DFT results

1. In$_3$Se$_2$ (R-3m, no. 166), neutral selenium-on-indium antisite (next to 3 In and 3 Se), 35-atom supercell, In-rich conditions: PET-MAD-S 1.6 (machine-learned potential) formation energy 1.31 eV
2. PdBa$_4$SeI$_2$ (P2/m, no. 10), neutral selenium-on-iodine antisite (site 1 of 2), supercell size: 32 atoms, reference: pure elements: PBEsol formation energy -0.70 eV
3. InAgSr$_6$ (C2/m, no. 12), neutral strontium monovacancy (13-fold site), supercell size: 32 atoms, reference: pure elements: r²SCAN+D3(BJ) formation energy 1.77 eV
4. Pd$_2$YLa (P4/mmm, no. 123), neutral palladium-on-yttrium antisite, supercell size: 32 atoms, reference: pure elements: MACE-MPA-0 (machine-learned potential) formation energy 0.89 eV
5. Sn$_4$AuPd$_2$ (R-3m, no. 166), neutral gold-on-palladium antisite, supercell size: 28 atoms, reference: pure elements: HSE06 (remark: doubtful: it includes the strain energy of another functional's geometry) formation energy 1.15 eV
6. Zn$_9$Ag$_2$Ca (C2/m, no. 12), neutral zinc monovacancy (site 2 of 3), supercell size: 36 atoms, reference: pure elements: r²SCAN+D3(BJ) formation energy 0.87 eV
7. La6Ga2NO (Fm-3m), neutral Ga vacancy, 30-atom cell, from the pure elements: r2SCAN formation energy 3.47 eV
8. Pt$_3$RhZr$_2$Si$_4$ (P-4m2, no. 115), neutral silicon monovacancy (site 1 of 3), supercell size: 40 atoms, reference: pure elements: r2SCAN formation energy 1.80 eV
9. Al$_4$Zn$_3$Sr$_2$Si (P-4m2, no. 115), neutral native silicon interstitial, supercell size: 30 atoms, reference: pure elements: r²SCAN+SOC (remark: doubtful: it includes the strain energy of another functional's geometry) formation energy 2.84 eV
10. TaCuAl6 (P4/mmm), neutral Cu vacancy, 32-atom cell, from the pure elements: r2SCAN formation energy 1.11 eV
11. TaSe$_4$ (C2/c, no. 15), neutral selenium-on-tantalum antisite, 30-atom supercell, Se-rich conditions: LDA (remark: doubtful: it includes the strain energy of another functional's geometry) formation energy 2.15 eV
12. AlGa$_5$P$_6$ (Pmm2, no. 25), neutral aluminum-on-phosphorus antisite (site 2 of 4), supercell size: 24 atoms, reference: pure elements: SCAN+rVV10 (remark: doubtful: it includes the strain energy of another functional's geometry) formation energy 3.08 eV